TiSi2 (No. 70), I bound to the Si vacancy
functional: r²SCAN+rVV10 on rescaled r²SCAN geometries
remark: not checked against measurements; the small cell strains the interstitial, raising its energy
log10 of the vacancies per host atom needed to trap half of the I (100 °C): -65.1
log10 of the vacancies per host atom needed to trap half of the I (400 °C): -36.1
log10 of the vacancies per host atom needed to trap half of the I (800 °C): -22.7